Crystal & Space group & Method & Result \\
\hline
monoclinic Cu$_{3}$OF$_{5}$ & P2$_{1}$ & r2SCAN & Drude plasma energy ħΩ_p 0.36 eV; √⟨v_F²⟩ 0.89 ×10⁵ m/s; product of electrical resistivity ρ and carrier mean free path λ 365 ×10⁻¹⁶ Ω m²; ω$_{p}$,min 0.19 eV; maximum plasma frequency 0.55 eV; electrical resistivity times electron mean free path (ρ·λ) for transport along the best axis 172 ×10⁻¹⁶ Ω m² \\
tetragonal NbPd$_{6}$Au$_{2}$ & P4$_{2}$/mnm & r2SCAN & Drude plasma energy ħΩ_p 3.88 eV; √⟨v_F²⟩ 4.51 ×10⁵ m/s; product of electrical resistivity ρ and carrier mean free path λ 16.0 ×10⁻¹⁶ Ω m²; ω$_{p}$,min 3.80 eV; maximum plasma frequency 3.92 eV; electrical resistivity times electron mean free path (ρ·λ) for transport along the best axis 15.8 ×10⁻¹⁶ Ω m² \\
Mg2Rh4InSn & P4/mmm & r2SCAN & Drude plasma energy ħΩ_p 4.45 eV; √⟨v_F²⟩ 7.89 ×10⁵ m/s; product of electrical resistivity ρ and carrier mean free path λ 23.2 ×10⁻¹⁶ Ω m²; ω$_{p}$,min 4.43 eV; maximum plasma frequency 4.47 eV; electrical resistivity times electron mean free path (ρ·λ) for transport along the best axis 23.2 ×10⁻¹⁶ Ω m² \\
monoclinic AuGeTe$_{4}$ & C2/m & r²SCAN+rVV10 & Drude plasma energy ħΩ_p 6.61 eV; √⟨v_F²⟩ 9.49 ×10⁵ m/s; product of electrical resistivity ρ and carrier mean free path λ 11.2 ×10⁻¹⁶ Ω m²; ω$_{p}$,min 4.74 eV; maximum plasma frequency 7.58 eV; electrical resistivity times electron mean free path (ρ·λ) for transport along the best axis 8.94 ×10⁻¹⁶ Ω m² \\
Er2Ni2In & Cmmm & r2SCAN & Drude plasma energy ħΩ_p 4.56 eV; √⟨v_F²⟩ 5.64 ×10⁵ m/s; product of electrical resistivity ρ and carrier mean free path λ 14.0 ×10⁻¹⁶ Ω m²; ω$_{p}$,min 2.86 eV; maximum plasma frequency 5.39 eV; electrical resistivity times electron mean free path (ρ·λ) for transport along the best axis 9.98 ×10⁻¹⁶ Ω m² \\
tetragonal La$_{2}$Ag$_{2}$In & P4/mbm & r2SCAN & Drude plasma energy ħΩ_p 3.29 eV; √⟨v_F²⟩ 3.88 ×10⁵ m/s; product of electrical resistivity ρ and carrier mean free path λ 18.6 ×10⁻¹⁶ Ω m²; ω$_{p}$,min 2.96 eV; maximum plasma frequency 3.87 eV; electrical resistivity times electron mean free path (ρ·λ) for transport along the best axis 13.9 ×10⁻¹⁶ Ω m² \\
cubic Mn$_{3}$Al & Fm-3m & r2SCAN & Drude plasma energy ħΩ_p 4.40 eV; √⟨v_F²⟩ 3.94 ×10⁵ m/s; product of electrical resistivity ρ and carrier mean free path λ 10.6 ×10⁻¹⁶ Ω m²; transport spin polarization P$_{t}$ 13 % \\
La3PtIn & C2/m & r2SCAN & Drude plasma energy ħΩ_p 2.28 eV; √⟨v_F²⟩ 2.74 ×10⁵ m/s; product of electrical resistivity ρ and carrier mean free path λ 28.1 ×10⁻¹⁶ Ω m²; ω$_{p}$,min 1.93 eV; maximum plasma frequency 2.51 eV; electrical resistivity times electron mean free path (ρ·λ) for transport along the best axis 23.8 ×10⁻¹⁶ Ω m² \\
MnFeCoAl & F-43m & r2SCAN & Drude plasma energy ħΩ_p 3.31 eV; √⟨v_F²⟩ 2.91 ×10⁵ m/s; product of electrical resistivity ρ and carrier mean free path λ 14.2 ×10⁻¹⁶ Ω m²; transport spin polarization P$_{t}$ 97 % \\
rhombohedral Sc$_{2}$MnAl$_{3}$ & R-3m & r2SCAN & Drude plasma energy ħΩ_p 2.59 eV; √⟨v_F²⟩ 2.83 ×10⁵ m/s; product of electrical resistivity ρ and carrier mean free path λ 22.7 ×10⁻¹⁶ Ω m²; ω$_{p}$,min 2.36 eV; maximum plasma frequency 3.00 eV; electrical resistivity times electron mean free path (ρ·λ) for transport along the best axis 18.3 ×10⁻¹⁶ Ω m² \\
Ta5Ru6Al & Immm & r2SCAN & Drude plasma energy ħΩ_p 3.35 eV; √⟨v_F²⟩ 3.22 ×10⁵ m/s; product of electrical resistivity ρ and carrier mean free path λ 15.4 ×10⁻¹⁶ Ω m²; ω$_{p}$,min 2.76 eV; maximum plasma frequency 4.25 eV; electrical resistivity times electron mean free path (ρ·λ) for transport along the best axis 9.31 ×10⁻¹⁶ Ω m² \\
monoclinic Ag$_{6}$Sn$_{5}$ & C2/c & r2SCAN & Drude plasma energy ħΩ_p 5.22 eV; √⟨v_F²⟩ 8.06 ×10⁵ m/s; product of electrical resistivity ρ and carrier mean free path λ 15.4 ×10⁻¹⁶ Ω m²; ω$_{p}$,min 4.98 eV; maximum plasma frequency 5.64 eV; electrical resistivity times electron mean free path (ρ·λ) for transport along the best axis 13.7 ×10⁻¹⁶ Ω m² \\